- PbCdBr₂I₂ [C2/m, No. 12], two-dimensional (2D) nanosheet, 1 monolayer: N12 (remark: doubtful: it includes the strain energy of another functional's geometry) E_form -0.7 eV/atom
- PdPtSb₂ [P3̄m1, No. 164], (101̄0) facet, film 7.1 angstroms in thickness: PBEsol density of states within about 0.2 eV of the Fermi energy 0.670 states/eV per atom
- ZrAu₂, thin (110)-oriented layer, approx. thickness 10 Å, Cd instead of the outermost Au: r2SCAN density of states within about 0.2 eV of the Fermi energy 0.802 states/eV per atom
- Sn5Ge7 [P2], P substituting for Ge (site 4 of 4), 1 in 14: HSE06 (remark: doubtful: it includes the strain energy of another functional's geometry) energy of substitution 0.5 eV
- Sc₄PS₄ [I4/m, No. 87], (110) facet, film 17.3 angstroms in thickness: r2SCAN surface energy 1.1 J m-2
- In₂CdGa₅Se₆S₂ [R3m, No. 160], short dopant–dopant distance: SCAN+rVV10 (remark: doubtful: it includes the strain energy of another functional's geometry) pair interaction energy E_int (negative values indicate attraction) -0.548 eV
- Na2Nb2Se3S [P3m1], (11-20) surface, 5.2 Å film: PBEsol ionization potential (IP) 4.2 eV
- ordered Cd₀.₂Hg₀.₆Zn₀.₂Te [R3m, No. 160], tellurium-site selenium (SeTe) (site 4 of 5), 1 of 20 replaced: r2SCAN a-axis lattice constant 4.566 Å, c 56.05 Å, average distance from the dopant site to its 4 nearest neighbors 2.632 Å, relative variation of the volume per atom -0.930 %